Calculated properties

AM05 gives Nb2CrMn (space group Fm-3m) an incompressibility of 231 GPa.
r2SCAN+D3(BJ) gives In6Te2Se3S (space group P3m1) an incompressibility of 26 GPa.